Computed values

formula; case; functional; remark; shortest Co-Rh distance from the solute [Å]; Bader charge of the Co solute [e]; Hirshfeld magnetic moment of the Co solute [μB]; Voronoi volume of the Co solute [Å³]
Co solute at the Rh(111)∥bcc-Ta(110) CSL interface; most stable site, one solute atom per 0.75 nm², matched at 6:5 surface cells, rotated by 19.5°, Ta strained by -0.4% and -2.4%; r2SCAN; an idealized interface, with no sites tried inside the Ta; 2.61; 0.48; 2.12; 13.5